Simulation summary

formula	space group	system	method	remark	result
clean monoclinic ZrO<sub>2</sub>(-111) surface	-	surface Zr atom (bonded to 6 O, and to N of the adsorbate; 1.4 Å below the adsorbate-free surface's top heavy atom; one of 2 alike) beside intact adsorbed benzotriazole, adsorption density 0.75 nm⁻²	r2SCAN on r2SCAN+rVV10 geometries	-	net Bader charge of the zirconium atom in the ground state 2.63 e; Bader charge of Zr with the core hole (hole charge included) 2.68 e; CLS_max − CLS_min for Zr 3d5/2 over like atoms (initial state) 0.10 eV
niobium trialuminide	I4/mmm	substitutional zirconium on the niobium site	DFT-r2SCAN	-	partial charge on zirconium from Bader analysis 0.61 e; μ(Zr) 0 μ_B; defect relaxation volume 6.3 Å³; closest Zr-Al contact 2.74 angstrom
RuAl	Pm-3m	Zr migration by the vacancy mechanism, starting from Zr on Ru's site and a vacancy of Ru, whose lowest pair has Zr moved to Al's site	DFT-r2SCAN	-	net Bader charge of the Zr atom in the transition state 1.30 e; magnetic moment of Zr at the transition state 0 μ_B; saddle-point relaxation volume 13.3 Å³; nearest zirconium-aluminum distance at the transition state 2.78 angstrom; nearest zirconium-ruthenium distance at the transition state 2.81 angstrom
clean MgO(100) slab	-	Zr atom (bonded to 4 N, and to O of the surface) of intact adsorbed Zr(NMe2)4, adsorption density 0.71 nm⁻²	r2SCAN on r2SCAN+rVV10 geometries	-	net Bader charge of the zirconium atom in the ground state 2.38 e; Bader charge of Zr with the core hole (hole charge included) 2.28 e; gain in QTAIM electron population of the adsorbate due to the core hole (exaggerates the charge transfer) 0.21
platinum dialuminide	Fm-3m	zirconium diffusion via vacancies, substitutional on the Al site, paired with V_Al	DFT-r2SCAN	-	net atomic charge of Zr from Bader analysis, lowest-energy state 1.74 e; Zr magnetic moment in the lowest-energy configuration 0 μ_B; defect relaxation volume in the ground state 3.5 Å³; d<sub>min</sub>(Zr-Pt) in the lowest-energy configuration 2.61 angstrom; d<sub>min</sub>(Zr-Al) in the lowest-energy configuration 3.05 angstrom
orthorhombic-phase Hf<sub>0.5</sub>Zr<sub>0.5</sub>O<sub>2</sub> layer contacted on both sides by W(001), with oxygen added at 6.0 atoms nm⁻²	-	Zr atom (bonded to 6 O at 2.07 to 2.25 Å and 1 F at 2.13 Å; bonded to the added F; 2.8 Å into the orthorhombic Hf0.5Zr0.5O2 from the electrode's outer plane that the polarization points towards) at F on O's site (2.4 Å into the orthorhombic Hf0.5Zr0.5O2 from the electrode's outer plane that the polarization points towards) in a stack	DFT-r2SCAN	one small model of the interface; the stack has a lower, rebuilt form	ground-state net Bader charge on the zirconium atom 2.58 e; on-site electron population difference, core-hole state minus ground state, in bands within ~1 eV of E<sub>F</sub> 0.81
rhodium silicide	Pnma	substitutional zirconium on the rhodium site	DFT-r2SCAN	-	partial charge on zirconium from Bader analysis 1.59 e; μ(Zr) 0 μ_B; defect relaxation volume 10.9 Å³; closest Zr-Si contact 2.62 angstrom; closest Zr-Rh contact 2.80 angstrom
iridium oxide	P4<sub>2</sub>/mnm	substitutional zirconium on the iridium site	DFT-r2SCAN	-	partial charge on zirconium from Bader analysis 2.70 e; μ(Zr) 0 μ_B; defect relaxation volume 6.7 Å³; closest Zr-O contact 2.04 angstrom
hydroxylated hexagonal La2O3(0001), with 10.0 OH per nm²	-	Zr atom (in C6H17N2OZr; bonded to 2 N and O, and to 2 O of the surface) of the adsorbed product of the step O-Zr(NEtMe)3* + H2O → O-Zr(NEtMe)2(OH)* + HNEtMe (earlier: Zr(NEtMe)4 binds at O-H and loses NEtMe as HNEtMe), coverage 0.83 per nm²	r2SCAN on r2SCAN+rVV10 geometries	one of several forms of this termination; the surface is metastable, as it has a lower form; the product may have lower forms; a little less sure, as it converged slowly	Bader charge of Zr with the core hole (hole charge included) 2.47 e; gain in QTAIM electron population of the adsorbate due to the core hole (exaggerates the charge transfer) 0.39
ordered Hf<sub>0.5</sub>Zr<sub>0.5</sub>O<sub>2</sub>	Pc	complex formed by substitutional fluorine on the oxygen site and substitutional scandium on the hafnium site, ferroelectric orthorhombic phase with alternating (001) planes of Hf and Zr, q = -2, at the O site neighboring 2 Zr at 2.04–2.16 Å and 1 Hf at 2.13 Å	DFT-r2SCAN	-	Bader charge of one Zr atom 3.0 Å from the defect center 2.40 e; mean Bader charge on 2 O atoms at 3.2 Å from the defect centre -1.33 e; Bader charge of one O atom 3.3 Å from the defect center -1.37 e; Bader charge of one O atom 3.6 Å from the defect center -1.35 e; mean Bader charge on 2 O atoms at 3.8 Å from the defect centre -1.33 e; Bader charge of one Zr atom 5.2 Å from the defect center 2.27 e
orthorhombic Hf<sub>0.5</sub>Zr<sub>0.5</sub>O<sub>2</sub> sandwiched between two TiN(111) electrodes	-	Zr atom (bonded to 1 H at 2.05 Å and 6 O at 2.13 to 2.40 Å; bonded to the added H; 2.5 Å into the orthorhombic Hf0.5Zr0.5O2 from the electrode's outer plane that the polarization points towards) at interstitial H (1.8 Å into the orthorhombic Hf0.5Zr0.5O2 from the electrode's outer plane that the polarization points towards) in a stack	DFT-r2SCAN	one small model of the interface; the stack's own moments are left out	ground-state net Bader charge on the zirconium atom 2.08 e; on-site electron population difference, core-hole state minus ground state, in bands within ~1 eV of E<sub>F</sub> 0.84